Calculated properties

At the DFT (r2SCAN) level, copper niobium telluride (CuNbTe2) in #11 shows a root mean square displacement (RMSD) of Cu along the crystallographic a axis at 298 K of 0.112 Å, a square root of the b-axis mean-square displacement of Cu at 298 K of 0.098 Å, a square root of the c-axis mean-square displacement (MSD) of Cu at 298 K of 0.100 Å, a root mean square displacement (RMSD) of Nb along the crystallographic a axis at 298 K of 0.074 Å, a square root of the b-axis mean-square displacement of Nb at 298 K of 0.098 Å and a square root of the c-axis mean-square displacement (MSD) of Nb at 298 K of 0.070 Å.

At the DFT (r2SCAN) level, BaRhIn2 in Cmcm shows a root mean square displacement (RMSD) of In along the crystallographic a axis at 298 K of 0.096 Å, a square root of the b-axis mean-square displacement of In at 298 K of 0.119 Å and a square root of the c-axis mean-square displacement (MSD) of In at 298 K of 0.098 Å.

According to r2SCAN+rVV10, BaLaCuTe2Se in #63 has a root mean square displacement (RMSD) of Se along the crystallographic a axis at 298 K of 0.101 Å, a square root of the b-axis mean-square displacement of Se at 298 K of 0.104 Å and a square root of the c-axis mean-square displacement (MSD) of Se at 298 K of 0.086 Å.

At the DFT (r2SCAN) level, lutetium copper oxide (Lu3CuO6) in #2 shows a root mean square displacement (RMSD) of Lu along the crystallographic a axis at 298 K of 0.060 Å, a square root of the b-axis mean-square displacement of Lu at 298 K of 0.072 Å, a square root of the c-axis mean-square displacement (MSD) of Lu at 298 K of 0.082 Å, a root mean square displacement (RMSD) of Cu along the crystallographic a axis at 298 K of 0.067 Å, a square root of the b-axis mean-square displacement of Cu at 298 K of 0.058 Å and a square root of the c-axis mean-square displacement (MSD) of Cu at 298 K of 0.058 Å.

At the r2SCAN+rVV10 level, tantalum nickel sulfide (TaNiS5) in #63 shows a root mean square displacement (RMSD) of S along the crystallographic a axis at 298 K of 0.085 Å, a square root of the b-axis mean-square displacement of S at 298 K of 0.098 Å and a square root of the c-axis mean-square displacement (MSD) of S at 298 K of 0.093 Å.

At the DFT (r2SCAN) level, CaPd3In2 in P63/mmc shows a square root of the c-axis mean-square displacement (MSD) of Ca at 298 K of 0.091 Å, an rms displacement of Ca perpendicular to c at 298 K of 0.100 Å, a square root of the c-axis mean-square displacement (MSD) of Pd at 298 K of 0.110 Å, an rms displacement of Pd perpendicular to c at 298 K of 0.092 Å, a square root of the c-axis mean-square displacement (MSD) of In at 298 K of 0.107 Å and an rms displacement of In perpendicular to c at 298 K of 0.085 Å.

According to r2SCAN+rVV10, Ca2GeBr6 in P-31m has a square root of the c-axis mean-square displacement (MSD) of Ca at 298 K of 0.190 Å, an rms displacement of Ca perpendicular to c at 298 K of 0.125 Å, a square root of the c-axis mean-square displacement (MSD) of Ge at 298 K of 0.173 Å, an rms displacement of Ge perpendicular to c at 298 K of 0.129 Å, a square root of the c-axis mean-square displacement (MSD) of Br at 298 K of 0.154 Å and an rms displacement of Br perpendicular to c at 298 K of 0.151 Å.

According to r2SCAN+rVV10, AmOBr in #129 has a square root of the c-axis mean-square displacement (MSD) of Am at 298 K of 0.117 Å, an rms displacement of Am perpendicular to c at 298 K of 0.075 Å, a square root of the c-axis mean-square displacement (MSD) of O at 298 K of 0.124 Å, an rms displacement of O perpendicular to c at 298 K of 0.080 Å, a square root of the c-axis mean-square displacement (MSD) of Br at 298 K of 0.116 Å and an rms displacement of Br perpendicular to c at 298 K of 0.112 Å.

At the DFT (r2SCAN) level, α-Ge3N4 shows a square root of the c-axis mean-square displacement (MSD) of Ge at 298 K of 0.054 Å, an rms displacement of Ge perpendicular to c at 298 K of 0.055 Å, a square root of the c-axis mean-square displacement (MSD) of N at 298 K of 0.070 Å and an rms displacement of N perpendicular to c at 298 K of 0.072 Å.

According to DFT (r2SCAN), ordered K1.5Na0.5MoO4 in #15 has a root mean square displacement (RMSD) of Mo along the crystallographic a axis at 298 K of 0.119 Å, a square root of the b-axis mean-square displacement of Mo at 298 K of 0.114 Å, a square root of the c-axis mean-square displacement (MSD) of Mo at 298 K of 0.103 Å, a root mean square displacement (RMSD) of O along the crystallographic a axis at 298 K of 0.189 Å, a square root of the b-axis mean-square displacement of O at 298 K of 0.169 Å and a square root of the c-axis mean-square displacement (MSD) of O at 298 K of 0.159 Å.

At the DFT (r2SCAN) level, VCr2Ga intermetallic in #40 shows a root mean square displacement (RMSD) of Ga along the crystallographic a axis at 298 K of 0.070 Å, a square root of the b-axis mean-square displacement of Ga at 298 K of 0.071 Å and a square root of the c-axis mean-square displacement (MSD) of Ga at 298 K of 0.068 Å.

According to r2SCAN+U, gallium chromium vanadium oxide (GaCrV2O6) in #146 has a square root of the c-axis mean-square displacement (MSD) of O at 298 K of 0.074 Å and an rms displacement of O perpendicular to c at 298 K of 0.067 Å.

According to DFT (r2SCAN), Ca2CdP2 in Cmc21 has a root mean square displacement (RMSD) of Ca along the crystallographic a axis at 298 K of 0.098 Å, a square root of the b-axis mean-square displacement of Ca at 298 K of 0.106 Å, a square root of the c-axis mean-square displacement (MSD) of Ca at 298 K of 0.112 Å, a root mean square displacement (RMSD) of Cd along the crystallographic a axis at 298 K of 0.088 Å, a square root of the b-axis mean-square displacement of Cd at 298 K of 0.101 Å and a square root of the c-axis mean-square displacement (MSD) of Cd at 298 K of 0.108 Å.

According to r2SCAN+rVV10, ordered Ba0.8Sr0.2S in #71 has a root mean square displacement (RMSD) of Ba along the crystallographic a axis at 298 K of 0.096 Å, a square root of the b-axis mean-square displacement of Ba at 298 K of 0.096 Å, a square root of the c-axis mean-square displacement (MSD) of Ba at 298 K of 0.097 Å, a root mean square displacement (RMSD) of Sr along the crystallographic a axis at 298 K of 0.097 Å, a square root of the b-axis mean-square displacement of Sr at 298 K of 0.109 Å and a square root of the c-axis mean-square displacement (MSD) of Sr at 298 K of 0.096 Å.

At the r2SCAN+rVV10 level, C3H5AgOS2 in #14 shows a root mean square displacement (RMSD) of Ag along the crystallographic a axis at 298 K of 0.184 Å, a square root of the b-axis mean-square displacement of Ag at 298 K of 0.165 Å, a square root of the c-axis mean-square displacement (MSD) of Ag at 298 K of 0.173 Å, a root mean square displacement (RMSD) of H along the crystallographic a axis at 298 K of 0.248 Å, a square root of the b-axis mean-square displacement of H at 298 K of 0.232 Å and a square root of the c-axis mean-square displacement (MSD) of H at 298 K of 0.253 Å.

At the DFT (r2SCAN) level, RbNa2BO3 in #59 shows a root mean square displacement (RMSD) of B along the crystallographic a axis at 298 K of 0.092 Å, a square root of the b-axis mean-square displacement of B at 298 K of 0.091 Å, a square root of the c-axis mean-square displacement (MSD) of B at 298 K of 0.093 Å, a root mean square displacement (RMSD) of O along the crystallographic a axis at 298 K of 0.100 Å, a square root of the b-axis mean-square displacement of O at 298 K of 0.136 Å and a square root of the c-axis mean-square displacement (MSD) of O at 298 K of 0.104 Å.

At the DFT (r2SCAN) level, RaZnAsF in P4/nmm shows a square root of the c-axis mean-square displacement (MSD) of Ra at 298 K of 0.101 Å, an rms displacement of Ra perpendicular to c at 298 K of 0.094 Å, a square root of the c-axis mean-square displacement (MSD) of Zn at 298 K of 0.112 Å, an rms displacement of Zn perpendicular to c at 298 K of 0.110 Å, a square root of the c-axis mean-square displacement (MSD) of As at 298 K of 0.096 Å and an rms displacement of As perpendicular to c at 298 K of 0.097 Å.

According to DFT (r2SCAN), CaB2S4 in #60 has a root mean square displacement (RMSD) of S along the crystallographic a axis at 298 K of 0.103 Å, a square root of the b-axis mean-square displacement of S at 298 K of 0.105 Å and a square root of the c-axis mean-square displacement (MSD) of S at 298 K of 0.183 Å.

According to DFT (r2SCAN), lanthanum nickel indium sulfide (La3NiInS7) in #173 has a square root of the c-axis mean-square displacement (MSD) of La at 298 K of 0.103 Å, an rms displacement of La perpendicular to c at 298 K of 0.095 Å, a square root of the c-axis mean-square displacement (MSD) of Ni at 298 K of 0.106 Å, an rms displacement of Ni perpendicular to c at 298 K of 0.098 Å, a square root of the c-axis mean-square displacement (MSD) of In at 298 K of 0.085 Å and an rms displacement of In perpendicular to c at 298 K of 0.112 Å.

At the r2SCAN+rVV10 level, rhombohedral Bi in #166 shows a square root of the c-axis mean-square displacement (MSD) of Bi at 298 K of 0.129 Å and an rms displacement of Bi perpendicular to c at 298 K of 0.124 Å.

At the r2SCAN+U level, MnFe2F6 in P42/mnm shows a square root of the c-axis mean-square displacement (MSD) of Mn at 298 K of 0.084 Å, an rms displacement of Mn perpendicular to c at 298 K of 0.094 Å, a square root of the c-axis mean-square displacement (MSD) of Fe at 298 K of 0.080 Å, an rms displacement of Fe perpendicular to c at 298 K of 0.089 Å, a square root of the c-axis mean-square displacement (MSD) of F at 298 K of 0.099 Å and an rms displacement of F perpendicular to c at 298 K of 0.124 Å.

According to DFT (r2SCAN), Ba3MgPt2O9 in P-3m1 has a square root of the c-axis mean-square displacement (MSD) of O at 298 K of 0.101 Å and an rms displacement of O perpendicular to c at 298 K of 0.103 Å.

At the DFT (r2SCAN) level, ZrNi2Al5 intermetallic in #139 shows a square root of the c-axis mean-square displacement (MSD) of Zr at 298 K of 0.056 Å, an rms displacement of Zr perpendicular to c at 298 K of 0.054 Å, a square root of the c-axis mean-square displacement (MSD) of Ni at 298 K of 0.073 Å, an rms displacement of Ni perpendicular to c at 298 K of 0.075 Å, a square root of the c-axis mean-square displacement (MSD) of Al at 298 K of 0.078 Å and an rms displacement of Al perpendicular to c at 298 K of 0.072 Å.

At the r2SCAN+rVV10 level, lanthanum silver magnesium telluride (LaAgMgTe3) in #11 shows a root mean square displacement (RMSD) of Mg along the crystallographic a axis at 298 K of 0.127 Å, a square root of the b-axis mean-square displacement of Mg at 298 K of 0.127 Å, a square root of the c-axis mean-square displacement (MSD) of Mg at 298 K of 0.133 Å, a root mean square displacement (RMSD) of Te along the crystallographic a axis at 298 K of 0.113 Å, a square root of the b-axis mean-square displacement of Te at 298 K of 0.102 Å and a square root of the c-axis mean-square displacement (MSD) of Te at 298 K of 0.106 Å.

According to DFT (r2SCAN), NaC2O2 in #14 has a root mean square displacement (RMSD) of Na along the crystallographic a axis at 298 K of 0.127 Å, a square root of the b-axis mean-square displacement of Na at 298 K of 0.143 Å, a square root of the c-axis mean-square displacement (MSD) of Na at 298 K of 0.126 Å, a root mean square displacement (RMSD) of C along the crystallographic a axis at 298 K of 0.111 Å, a square root of the b-axis mean-square displacement of C at 298 K of 0.108 Å and a square root of the c-axis mean-square displacement (MSD) of C at 298 K of 0.107 Å.

According to DFT (r2SCAN), lithium molybdenum oxide (Li4MoO5) in #2 has a root mean square displacement (RMSD) of Li along the crystallographic a axis at 298 K of 0.117 Å, a square root of the b-axis mean-square displacement of Li at 298 K of 0.128 Å, a square root of the c-axis mean-square displacement (MSD) of Li at 298 K of 0.122 Å, a root mean square displacement (RMSD) of Mo along the crystallographic a axis at 298 K of 0.067 Å, a square root of the b-axis mean-square displacement of Mo at 298 K of 0.079 Å and a square root of the c-axis mean-square displacement (MSD) of Mo at 298 K of 0.063 Å.

According to DFT (r2SCAN), BeZnGe2As4 in I-42m has a square root of the c-axis mean-square displacement (MSD) of As at 298 K of 0.081 Å and an rms displacement of As perpendicular to c at 298 K of 0.082 Å.

According to DFT (r2SCAN), CaPdPt2O6 in Cmmm has a root mean square displacement (RMSD) of Ca along the crystallographic a axis at 298 K of 0.095 Å, a square root of the b-axis mean-square displacement of Ca at 298 K of 0.074 Å, a square root of the c-axis mean-square displacement (MSD) of Ca at 298 K of 0.068 Å, a root mean square displacement (RMSD) of Pd along the crystallographic a axis at 298 K of 0.055 Å, a square root of the b-axis mean-square displacement of Pd at 298 K of 0.054 Å and a square root of the c-axis mean-square displacement (MSD) of Pd at 298 K of 0.064 Å.

According to DFT (r2SCAN), Pd3(AsO4)2 in #2 has a root mean square displacement (RMSD) of Pd along the crystallographic a axis at 298 K of 0.095 Å, a square root of the b-axis mean-square displacement of Pd at 298 K of 0.103 Å, a square root of the c-axis mean-square displacement (MSD) of Pd at 298 K of 0.085 Å, a root mean square displacement (RMSD) of As along the crystallographic a axis at 298 K of 0.091 Å, a square root of the b-axis mean-square displacement of As at 298 K of 0.103 Å and a square root of the c-axis mean-square displacement (MSD) of As at 298 K of 0.087 Å.

According to DFT (r2SCAN), zinc beryllium oxide (Zn2BeO3) in #44 has a root mean square displacement (RMSD) of O along the crystallographic a axis at 298 K of 0.077 Å, a square root of the b-axis mean-square displacement of O at 298 K of 0.072 Å and a square root of the c-axis mean-square displacement (MSD) of O at 298 K of 0.074 Å.

According to DFT (r2SCAN), PdGeS in #29 has a root mean square displacement (RMSD) of Pd along the crystallographic a axis at 298 K of 0.065 Å, a square root of the b-axis mean-square displacement of Pd at 298 K of 0.064 Å, a square root of the c-axis mean-square displacement (MSD) of Pd at 298 K of 0.065 Å, a root mean square displacement (RMSD) of Ge along the crystallographic a axis at 298 K of 0.071 Å, a square root of the b-axis mean-square displacement of Ge at 298 K of 0.072 Å and a square root of the c-axis mean-square displacement (MSD) of Ge at 298 K of 0.072 Å.

According to r2SCAN+U, Fe2V(PO4)3 in C2/c has a root mean square displacement (RMSD) of P along the crystallographic a axis at 298 K of 0.079 Å, a square root of the b-axis mean-square displacement of P at 298 K of 0.064 Å, a square root of the c-axis mean-square displacement (MSD) of P at 298 K of 0.076 Å, a root mean square displacement (RMSD) of O along the crystallographic a axis at 298 K of 0.105 Å, a square root of the b-axis mean-square displacement of O at 298 K of 0.100 Å and a square root of the c-axis mean-square displacement (MSD) of O at 298 K of 0.104 Å.